Formula & Symmetry & Case & Method & Remark & Result & measured \\
\hline
Y6AsP4Bi & C2/m & - & mBEEF & - & DOS within ~0.4 eV of E$_{F}$ 0.096 states/eV per atom & - \\
ordered Ta$_{2}$Se$_{0.25}$S$_{0.75}$ & I4mm, no. 107 & at 12 GPa & BEEF-vdW & - & DOS within ~0.4 eV of E$_{F}$ 0.497 states/eV per atom & - \\
Cu2CdGeS2Te2 & Ama2 & +1.6% biaxial strain in the (100) plane & r2SCAN & - & DOS within ~0.4 eV of E$_{F}$ 0.131 states/eV per atom; strain energy E$_{s}$ 4.299 meV/atom; average in-plane normal stress (+ tensile, − compressive) 1.797 GPa & - \\
BiPd$_{2}$ & Cmc2$_{1}$, no. 36 & - & optB88-vdW & - & DOS within ~0.4 eV of E$_{F}$ 0.378 states/eV per atom & - \\
HfSb & Cmcm & - & PBEsol & - & DOS within ~0.4 eV of E$_{F}$ 0.530 states/eV per atom; total energy with respect to the P63/mmc structure -124.3 meV/atom & - \\
La2BiTe & Cmme & +1.5% biaxial strain in the (001) plane & BEEF-vdW & - & DOS within ~0.4 eV of E$_{F}$ 0.761 states/eV per atom & - \\
HgIn$_{4}$S$_{3}$ & P2/c, no. 13 & - & vdW-DF-cx & - & DOS within ~0.4 eV of E$_{F}$ 0.296 states/eV per atom & - \\
MnAl2 & P4/mmm & - & r2SCAN & - & DOS within ~0.4 eV of E$_{F}$ 0.481 states/eV per atom; spin polarization near the Fermi level -32.91 %; maximum spin magnetic moment on a single atom 2.278 Bohr magnetons & - \\
Lu6Se5 & C2/m & -1.6% biaxial strain in the (001) plane & SOGGA & - & DOS within ~0.4 eV of E$_{F}$ 0.539 states/eV per atom & - \\
Al2BN2Sb & P3m1 & - & rev-vdW-DF2 & - & DOS within ~0.4 eV of E$_{F}$ 0.120 states/eV per atom & - \\
NiIr$_{3}$Si$_{2}$ & Ibam, no. 72 & - & r2SCAN-L & - & DOS within ~0.4 eV of E$_{F}$ 0.631 states/eV per atom & - \\
Fe$_{3}$Mn$_{13}$ & Amm2, no. 38 & - & PBEsol & doubtful & DOS within ~0.4 eV of E$_{F}$ 1.228 states/eV per atom; spin polarization near the Fermi level -9.16 %; G$_{VRH}$ 127.9 GPa; Hill Young's modulus E$_{H}$ 316.6 GPa; maximum spin magnetic moment on a single atom 1.427 Bohr magnetons; Hill-averaged Poisson ratio 0.238 & - \\
Sn$_{2}$CuNi$_{8}$In & P3m1, no. 156 & on the lattice of PdNi8CuSn2 & HSE06 & - & DOS within ~0.4 eV of E$_{F}$ 0.431 states/eV per atom & - \\
SnCuFe & Cmcm, no. 63 & - & GAM & - & DOS within ~0.4 eV of E$_{F}$ 0.615 states/eV per atom; maximum spin magnetic moment on a single atom 2.528 Bohr magnetons & - \\
Al$_{3}$CuLiNiY$_{3}$ & P$\bar{6}$2c, no. 190 & +1.6% biaxial strain in the (0001) plane & BEEF-vdW & - & DOS within ~0.4 eV of E$_{F}$ 0.811 states/eV per atom & - \\
Pd$_{3}$Mn$_{2}$ & I4/mmm, no. 139 & spins parallel & WC & - & DOS within ~0.4 eV of E$_{F}$ 0.588 states/eV per atom; spin polarization near the Fermi level -7.20 %; maximum spin magnetic moment on a single atom 3.829 Bohr magnetons & Mn0.80Pd1.20 (alloy, CuAuI type, P4/mmm): ordered moment 4.2 μB (for Mn, 298 K, neutron diffraction) \\